{"compound": "glassy In2O3", "system": "O atom (bonded to 3 In; 3.67 Å from the defect) at an O vacancy holding one H (charge +1; as H on metal; the missing O was bonded to 4 In; nearest metals In at 2.2 Å, In at 2.2 Å, In at 2.4 Å, In at 2.6 Å and In at 3.6 Å)", "method": "LAK on r2SCAN geometries", "remark": "such values missed their lab check; a learned potential made the glass; includes a lasting rearrangement of the glass", "quadrupole coupling C_Q of ¹⁷O [MHz]": 4.43}
{"compound": "bare CoSi2(111), ending in a Si-Co-Si trilayer", "system": "surface Co atom (bonded to 7 Si, and to Cl of the adsorbate; 0.5 Å below the adsorbate-free surface's top heavy atom) beside reacted SiMeCl3 (split into CH3Cl2Si (on Co and Si) and Cl (on Co and Si)), coverage 0.91 per nm²", "method": "PBEsol ΔSCF on r2SCAN+rVV10 geometries", "remark": "its lab check passed, but had no case like this; its calibration, in a metal, may not carry over; other products may be lower", "core-level Co 2p3/2 binding energy (from the Fermi level, calibrated to one measured line) [eV]": 778.35}
{"compound": "amorphous InGaZnO_x (In/Ga/Zn molar ratio 1/1/4)", "system": "O atom (neighbours Zn at 1.94 Å (which has 5 O), Zn at 2.02 Å (4 O), In at 2.08 Å (5 O), Zn at 2.19 Å (4 O); 2.21 Å from the defect) at an O vacancy holding one H (charge -1; as H on metal; the missing O was bonded to 1 In and 3 Zn; nearest metals Ga at 1.5 Å, In at 1.8 Å, Zn at 2.5 Å, Zn at 2.6 Å and Zn at 3.3 Å)", "method": "DFT (r2SCAN)", "remark": "not checked against measurements; a learned potential made the glass; metals trap two of the electrons, and in HSE06 such forms are almost never as stable as charge +1; without the cell's charged background, about 0.2 eV higher per unit of positive charge; with the core hole its sign may differ", "initial-state O 1s binding-energy shift (relative to its element's mean in the defect-free film) [eV]": -1.10, "initial-state O 1s binding-energy shift (relative to the same atom without the defect) [eV]": -0.71}
{"compound": "MnP-type nickel monosilicide", "space_group": "Pnma", "system": "geometry optimized at the r²SCAN level, axis convention b < a < c", "method": "LAK", "ballistic conductance per area (across the (001) plane) [×10¹⁵ S/m²]": 0.510, "ballistic conductance per area (across the (100) plane) [×10¹⁵ S/m²]": 0.631, "ballistic conductance per area (across the (010) plane) [×10¹⁵ S/m²]": 0.559, "ballistic conductance per area (across the (110) plane) [×10¹⁵ S/m²]": 0.599, "ballistic conductance per area (across the (101) plane) [×10¹⁵ S/m²]": 0.619, "ballistic conductance per area (across the (011) plane) [×10¹⁵ S/m²]": 0.559}
{"compound": "adsorbate-free anatase TiO2(101)", "system": "ordered monolayer of the carboxylic acid C7H6O2 (R-COOH → RCOO* + H*, R = phenyl, H* on a surface anion)", "method": "BEEF-vdW on rev-vdW-DF2 geometries", "remark": "not checked against measurements; a small difference, which magnifies errors; at one density or more, protons moved, so the layer isn't quite the equation's product", "reaction energy per added molecule (on going from 3.45 to 5.17 per nm², negative if favourable) [eV]": -0.2}
{"compound": "a-Si3N4 with 4.3 NH2/nm² and 4.3 NH/nm²", "system": "reaction N-H* + MoCl5 → N-MoCl4* + HCl at a full inhibitor layer of 1,2-ethanedithiol (bound by ethanedithiol + NH2* → C2H5S2* + NH3; 3.4 per nm²), less one molecule per cell,, lateral cell area 1.16 nm², under 10 Pa of gas", "method": "transition-state theory on optB88-vdW//r2SCAN+rVV10", "remark": "not checked against measurements; an unconfirmed saddle; its edge-sharing tetrahedra may be unusually reactive; one patch of a glass that a learned potential made; the reference layer relaxed to a lower form; the slab has a lower form; with estimated vibrations", "log10 of the rate constant of the reaction from the adsorbed state in s⁻¹ (400 °C)": 2.1}
{"compound": "TiI4 + SiCl4 → TiClI3 + SiCl3I (gas-phase ligand exchange)", "method": "r2SCAN-D4//ωB97X-D3(BJ)", "remark": "not checked against measurements", "reaction enthalpy at 298 K [kJ/mol]": 10.0}
{"compound": "a-SiO2 of ordinary density, built by bond switching, containing one interstitial Cu atom", "system": "EF at midgap", "method": "DD-PBE0 on r2SCAN geometries", "remark": "not checked against measurements; the glass is a bond-switching model", "most stable charge state [e]": 1}
{"compound": "clean Ir(111)", "system": "ordered monolayer of the thiol C8H18S (R-SH → RS* + ½ H2, R = octyl), 4.49 × 10¹⁴ molecules/cm², 2 per cell", "method": "optB88-vdW on rev-vdW-DF2 geometries", "remark": "this kind of calculation missed its lab check; such changes were mostly too negative; noisy by about 0.05 eV", "change in work function on coating [eV]": -2.06}
{"compound": "amorphous Al2O3 surface with an OH density of 7.2 nm⁻²", "system": "reaction O-[C4H12NSi]* + WCl5 → O-WCl4* + [C4H12NSi]Cl at a full inhibitor layer of bis(dimethylamino)dimethylsilane (bound by SiMe2(NMe2)2 + H* → SiC4H12N* + C2H7N; 1.8 per nm²), lateral cell area 1.11 nm², under 10 Pa of gas", "method": "transition-state theory on r2SCAN+rVV10", "remark": "not checked against measurements; from a constrained structure, not a true saddle; one patch of a glass that a learned potential made; the slab has a lower form; the true top may be higher; with estimated vibrations", "log10 of the net rate per site in s⁻¹, ignoring competing reactions (250 °C)": 2.8, "log10 of the net rate per site in s⁻¹, ignoring competing reactions (400 °C)": 2.0, "log10 of the net rate per site in s⁻¹, ignoring competing reactions (550 °C)": 1.4}
{"compound": "N2 adsorbed on Si-terminated tetragonal WSi2(112)", "method": "detailed balance with unit sticking on rev-vdW-DF2", "remark": "this method missed its lab check on binding energies", "log10 of the desorption rate constant in s⁻¹ (200 °C)": 12.1, "log10 of the desorption rate constant in s⁻¹ (300 °C)": 12.2, "log10 of the desorption rate constant in s⁻¹ (400 °C)": 12.2}
{"compound": "the aqueous cleavage of the Si-C bond of Si(OH)3-CH2CH2SiH3 (a cluster model of SiC or SiCO) by water", "system": "3 further explicit waters, in pure water, an alternative to the lowest path found, dissociative path", "method": "ωB97M-V/SMD//B3LYP-D4", "remark": "this method missed its lab check", "Gibbs energy barrier at 25 °C (largest rise from the reactants or any minimum reached first) [kJ/mol]": 211.4}
{"compound": "antiparallel SnSe2 homobilayer switching from AbC AcB to AbC BaC stacking by interlayer sliding", "system": "anion sites in capitals, lowest plane first, at a biaxial strain of +2%", "method": "optB86b-vdW", "remark": "the same calculation in r2SCAN+rVV10 missed its lab check; sensitive to the choice of valence shells", "width of a shear domain wall (Frenkel-Kontorova model) [nm]": 2.67}
{"compound": "the aqueous equilibrium H2P2O7²⁻ ⇌ HP2O7³⁻ + H⁺", "system": "ligand, in any protonation state: pyrophosphate", "method": "ωB97M-V/SMD//B3LYP-D4 with no outer waters and a literature proton hydration energy", "remark": "this method missed its lab check; the method's mean absolute error on like measurements is 3.0 log units", "pKa at 25 °C": 9.9, "standard Gibbs energy of reaction at 25 °C [kJ/mol]": 56.5}
{"compound": "gaseous MoCl(PMe3)2", "system": "name: chlorobis(trimethylphosphine)molybdenum", "method": "ωB97M-V without VV10//ωB97X-D3(BJ)", "dipole moment [D]": 7.36}
{"compound": "H2PO4⁻-mediated Al–N bond scission in the AlN model cluster Al(OH)2(H2O)-NHAl(OH)2(H2O) in water", "system": "3 extra explicit H2O, [etchant] = 1 M, incoming ligand coordinates to the metal first", "method": "ωB97M-V/C-PCM//B3LYP-D4", "remark": "this method missed its lab check; the metal has fewer neighbors than in many solids, so may react far more easily than its film; the metal may hold too few waters; ωB97M-V's barriers on metals are below measured ones; forms with a further bridge, which can be much lower, were left out", "Gibbs energy barrier at 25 °C (largest rise from the reactants or any minimum reached first) [kJ/mol]": 33.1, "log10 of the Eyring rate per bond in s⁻¹ (25 °C, 1 mol/L of etchant)": 7.0}
{"compound": "Si dangling bond (Si_2Ge≡Si•) near the interface between nitrided SiO2 and Si0.75Ge0.25(110) strained to the Si lattice", "system": "z = 1.0 Å into Si0.75Ge0.25, with z = 0 at interface 2", "method": "HISS", "remark": "one site in one model; one charge is only metastable; the same calculation in HSE06 failed its lab check on Si and SiC", "transition level above valence band of Si0.75Ge0.25 (+1/0) [eV]": -0.09}
{"compound": "surface step WF* + H* → W* + HF* on the W(110) surface", "method": "optB88-vdW//rev-vdW-DF2", "remark": "this method puts whole depositions too far uphill", "reaction energy (each species adsorbed separately) [eV]": 2.25}
{"compound": "system of one H atom and an unsupported graphene layer with one vacant C site", "method": "r2SCAN+rVV10", "remark": "only between two bound sites, not for getting free; leaving the opening costs more", "zero-point correction to the barrier to pass through the sheet from where it lands [eV]": -0.02}
{"compound": "amorphous InGaZnO_x (In/Ga/Zn molar ratio 5/1/3)", "system": "In atom (bonded to 5 O; 2.60 Å from the defect) at interstitial H (charge +1; as a hydroxyl; nearest metals In at 2.6 Å, Zn at 2.6 Å, In at 2.6 Å, In at 2.6 Å and In at 2.7 Å)", "method": "DFT (r2SCAN)", "remark": "such values missed their lab check, which had only other elements; a learned potential made the glass", "quadrupole coupling C_Q of ¹¹⁵In [MHz]": -180, "field-gradient asymmetry η": 0.89}
{"compound": "gas-phase dissociative ionization e⁻ + Rh(iPr-amd)(CO)2 → Rh(CO)2⁺ + iPr-amd + 2 e⁻", "system": "iPr-amd: N,N'-diisopropylacetamidinato", "method": "r2SCAN-D4//ωB97X-D3(BJ)", "remark": "not checked against measurements; a ground state's spin is unsure", "thermochemical threshold energy at 0 K [eV]": 11.97}
{"compound": "Cl-covered Si(001)-2×1", "system": "band of the symmetric Si-Cl stretch of Cl bonded to Si (mixed with the motion of the slab's own bonds; Si-Si stretch of Si bonded to three Cl and Si; one mode per cell) at the reacting site after the step SiCl2(g) + Cl* → SiCl3* (at a surface Si atom), 2.4 nm² cell", "method": "r2SCAN+rVV10", "remark": "the product may have lower forms", "mean length of the stretching bonds [Å]": 2.035, "Cartesian force constant between the bond's two atoms (along the bond) [eV/Å²]": 15.4}
{"compound": "porous organosilicate glass (SiCOH) with a CH3:Si ratio of 2:3 (Si27C18O45H54 model)", "system": "one Xe atom, most favorable site in one cell, center to nearest glass atom 3.34 Å before insertion, shortest contact after insertion 3.38 Å for Xe–H, no thermal motion", "method": "r2SCAN+rVV10", "remark": "the glass is a bond-switching model", "Bader charge of Xe [e]": 0.02, "largest displacement of an atom of the glass [Å]": 0.05, "strain energy of the glass [eV]": 0.00}
{"compound": "clean (111) surface of copper in comparison with amorphous HfO2 bearing 6.7 OH per square nanometer", "system": "initial uptake of methoxo(methyl)bis(methylcyclopentadienyl)hafnium after the inhibitor acetylacetone (enol) (100 Pa; a layer with a one-molecule gap in each cell wherever it stays), gas-phase precursor at a pressure of 10 Pa", "method": "transition-state theory on optB88-vdW//r2SCAN+rVV10 (no better than guessing on published processes)", "remark": "r2SCAN+rVV10 missed its lab check on sticking probabilities; first steps on ideal surfaces, not a film's selectivity; one patch of a glass that a learned potential made; the limits are for a further step that takes 1 s or no time; this approach missed its lab check on selectivity; uptake on Cu(111) is rough; uptake on HfO2 is rough", "lower limit of log10 of the uptake rate on Cu(111) over that on HfO2 (150 °C)": 7.7, "lower limit of log10 of the uptake rate on Cu(111) over that on HfO2 (250 °C)": 6.5, "lower limit of log10 of the uptake rate on Cu(111) over that on HfO2 (350 °C)": 5.7, "upper limit of log10 of the uptake rate on Cu(111) over that on HfO2 (150 °C)": 15.9, "upper limit of log10 of the uptake rate on Cu(111) over that on HfO2 (250 °C)": 13.1, "upper limit of log10 of the uptake rate on Cu(111) over that on HfO2 (350 °C)": 11.3}
{"compound": "the gas-phase dissociative ionization e⁻ + Hf(EtCp)(NMe2)3 → Hf(EtCp)(NMe2)2 + NMe2⁺ + 2 e⁻", "method": "ωB97M-V//ωB97X-D3(BJ)", "remark": "not checked against measurements; a ground state's spin is unsure; the ion is taken intact, though it has a lower isomer", "thermochemical threshold energy at 0 K [eV]": 12.73}
{"compound": "m-hafnium(IV) oxide", "system": "hydrogen–hydrogen complex (H_{i}–H_{i}), N↑ − N↓ equivalent to 1 μB at q = -1 and 0 μB at q = -2, higher-lying local minimum at q = -2", "method": "hybrid DFT (HSE06)", "remark": "one charge is never the lowest (negative U); the pair isn't bound at some charges; one vibration describes it poorly; the host also self-traps holes; such barriers missed their lab check, and real ones can be far lower", "classical capture barrier from the configuration-coordinate curves (hole capture at charge -2) [eV]": 0.81, "Marcus capture barrier (hole capture at charge -2) [eV]": 0.22}
{"compound": "reduced-density amorphous InGaZnO4 (ρ = 5.53 g cm⁻³)", "system": "Ga atom (bonded to 4 O; 3.67 Å from the defect) at interstitial H (charge +1; as a hydroxyl; nearest metals Zn at 2.4 Å, In at 2.6 Å, In at 2.7 Å, Ga at 2.9 Å and In at 3.4 Å)", "method": "DFT (r2SCAN)", "remark": "such values missed their lab check; a learned potential made the glass; includes a lasting rearrangement of the glass", "quadrupole coupling C_Q of ⁷¹Ga [MHz]": 10.6, "field-gradient asymmetry η": 0.48}
{"compound": "substitutional Al_Hf defect at the (010) 180° domain wall of Pca2_1 Hf0.5Zr0.5O2", "system": "with the tetragonal pattern reversed and the polar layers in register, which is locally Pbca, cations ordered in planes that alternate along c, at +1% biaxial strain across the polar axis, charge -1, defect at (0, 0, 0) of the non-polar parent's cell, one defect per 53 Å² of wall, wall moving with oxygen crossing the cation plane", "method": "HSE06 on r2SCAN+rVV10 geometries", "remark": "not checked against measurements; uncorrected for its images' field, which can attract the wall", "barrier for the wall to step through the defect (easier direction) [eV]": 0.720, "barrier for the wall to step through the defect (harder direction) [eV]": 1.041, "highest overall climb for the wall to pass the defect (easier direction) [eV]": 1.263, "highest overall climb for the wall to pass the defect (harder direction) [eV]": 1.265}
{"compound": "silicon–molybdenum neutral-atom pair in isolation", "system": "state: lowest found, energy reference: free atoms", "method": "scalar-relativistic LDA", "remark": "not checked against measurements", "interaction energy (0.5 Å apart) [eV]": 1121.7, "interaction energy (0.6 Å apart) [eV]": 632.5, "interaction energy (0.7 Å apart) [eV]": 387.2, "interaction energy (0.8 Å apart) [eV]": 247.5, "interaction energy (0.9 Å apart) [eV]": 159.2, "interaction energy (1 Å apart) [eV]": 101.1}
{"compound": "CsCl-type RhGa", "method": "PBEsol + Boltzmann transport with electron-phonon scattering", "remark": "the same calculation in r2SCAN missed its lab check on Hall coefficients for a constant mean free path", "ordinary weak-field Hall coefficient at 295 K (negative if electron-like) [×10⁻¹⁰ m³/C]": 0.978, "phonon-limited Hall mobility at 295 K [cm²/(V s)]": 8.6}
{"compound": "gas-phase reaction [Al(vinyl)Cl2]2 → 2 Al(vinyl)Cl2", "method": "ωB97M-V//PBE0-D3(BJ)", "remark": "not checked against measurements", "dissociation enthalpy at 298 K [kJ/mol]": 120.5, "Gibbs energy of reaction at 298 K and 1 bar [kJ/mol]": 64, "Gibbs energy of reaction at 500 K and 1 bar [kJ/mol]": 24, "Gibbs energy of reaction at 700 K and 1 bar [kJ/mol]": -16}
{"compound": "gas-phase dissociative ionization e⁻ + BMe2(O2CH) → BMe2 + O2CH⁺ (rearranged) + 2 e⁻", "method": "r2SCAN-D4//ωB97X-D3(BJ)", "remark": "not checked against measurements", "thermochemical threshold energy at 0 K [eV]": 13.05}